DFT results

orthorhombic SnO (tin monoxide) (Pmn2<sub>1</sub>) by rev-vdW-DF2 => ΔE (vs. Cmc21 phase) -39.52 meV/atom